Simulation summary

- WMn2B4 in Immm, (0 1 1) slab, a half-occupied layer of W termination above Mn: DFT-r2SCAN change in distance of the outermost W atoms from the slab midplane on relaxation -0.23 Å
- NpI3 in Cmcm, (0 0 1) slab, I termination above NpI, I and I, from the bulk band edges: r²SCAN+rVV10 CBM depth below vacuum 4.35 eV
- La4SiAs2 in I-42d, (1 0 1) slab, LaAs termination above 2 La: r²SCAN+rVV10 electron work function 2.90 eV
- SrRh2B2N in I4/mmm, (1 1 2) slab, B termination above SrRh2N: DFT-r2SCAN change in distance of the outermost B atoms from the slab midplane on relaxation -0.42 Å
- Ba2Ge in Pnma, substitutional Nd impurity at the Ba site, 4c (0.15, 0.25, 0.58): DFT-HSE06 (remark: further charges may be stable; 4f levels left out) charge-state transition level (1+/0) referenced to the VBM 0.31 eV, charge-state transition level (1+/0) under the CBM 0.00 eV
- NaUP3O11 in P21/c, (0 1 0) slab, Na (out of NaO) termination above O (out of NaO), 2 O, O, O, P, PO, O, U, PO, 2 O, O, O, 2 O, PO, U, O, PO, P, O, O, 2 O, NaO, NaO and 2 O, from the bulk band edges: DFT-HSE06 ionization energy 7.93 eV
- antiperovskite Ni3CdN, (1 1 0) slab, 2 Ni termination above NiCdN and, on the other side, NiCdN termination above 2 Ni: DFT-r2SCAN averaged surface energy E_surf 1.95 J/m^2, mean tensile surface stress τ (in-plane average) 2.1 N/m
- ε-Ag2V4O11, substitutional Ti impurity at the vanadium site, 4i site at (0.15, 0, 0.15): DFT-HSE06 charge-state transition level (1+/1-) referenced to the VBM 0.56 eV, charge-state transition level (1+/1-) under the CBM 1.33 eV
- Ba3Nb6Si4O26 in P-62m, (10-10) slab, 2 O termination above Ba: DFT-r2SCAN energy of occupied surface states above the valence band maximum 1.16 eV, average surface stress (fxx + fyy)/2 (positive in tension) 1.6 N/m
- RhZn5 in Immm, (0 1 1) slab, a half-occupied layer of Zn termination above Zn and Rh: DFT-r2SCAN electron work function 4.19 eV
- Ti3VC2 in Imma: DFT-r2SCAN V/N 12.6 Å³ per atom
- Nb9Ni4Ge in I4/mcm, (1 0 1) slab, a half-occupied layer of Nb termination above a half-occupied layer of Ni, 2 Nb, Ni, Nb, Nb, NbGe, Nb, Nb, Ni, 2 Nb, 2 Ni, 2 Nb and Ni: DFT-r2SCAN electron work function 4.03 eV